Simulation summary

Within r2SCAN, a (210)-oriented surface of elpasolite-type F6GaK2Na [Fm-3m, no. 225] is found to have an E_surf of 0.57 J m⁻².